DFT results

Task: estimate the r2SCAN+rVV10 result for C$_{18}$H$_{12}$O$_{14}$Yb$_{2}$ (P$\bar{1}$).
Answer: bulk modulus B 34 GPa

Q: What does r²SCAN give for Ba$_{2}$YPaO$_{6}$ (C2/m)?
A: The bulk modulus B is 125 GPa.

Q: What does r²SCAN give for VRh6Zn5 (Cmmm)?
A: The bulk modulus B is 206 GPa.

Task: estimate the r2SCAN+rVV10 result for CaUAs$_{2}$ (R$\bar{3}$m).
Answer: bulk modulus B 67 GPa

Q: What does r²SCAN give for Y$_{2}$NiAu (P2$_{1}$/m)?
A: The bulk modulus B is 86 GPa.

Q: What does r²SCAN give for Ca$_{2}$Rh$_{4}$Ga$_{3}$Sn (P$\bar{4}$m2)?
A: The bulk modulus B is 111 GPa.

Task: estimate the r²SCAN result for VNiB$_{3}$ (Cmcm).
Answer: bulk modulus B 287 GPa

Task: estimate the r²SCAN result for Ta$_{2}$RuAu (I4/mmm).
Answer: bulk modulus B 244 GPa

Experimentally, MgAl2O4 (Pnma) has a bulk modulus of 213 GPa (calcium ferrite type, pressure derivative fixed to 4).
Q: What does r²SCAN give for CaFe2O4-type MgAl$_{2}$O$_{4}$?
A: The bulk modulus B is 216 GPa.

Q: What does r2SCAN+rVV10 give for LaYAsS (R3m)?
A: The bulk modulus B is 84 GPa.

Q: What does r²SCAN give for Ni$_{2}$In$_{3}$ (P$\bar{3}$m1)?
A: The bulk modulus B is 110 GPa.

Task: estimate the r2SCAN+rVV10 result for ZrNI (R-3m).
Answer: bulk modulus B 51 GPa